Simulation summary

formula; case; theory; remark; initial-state O 1s binding-energy shift (relative to its element's mean in the defect-free film) [eV]; initial-state O 1s binding-energy shift (relative to the same atom without the defect) [eV]
amorphous InGaZnO4 (cooled at 270 K/ps); "O atom (bonded to 1 In and 2 Ga; 3.42 Å from the defect) at an O vacancy (charge 0; the missing O was bonded to 1 In and 2 Zn; nearest metals Zn at 1.4 Å, In at 1.7 Å, Zn at 1.8 Å, In at 3.2 Å and Zn at 3.5 Å)"; r²SCAN; "not checked against measurements; a learned potential made the glass; the structure isn't a minimum in HSE06; with the core hole its sign may differ"; 0.21; -0.06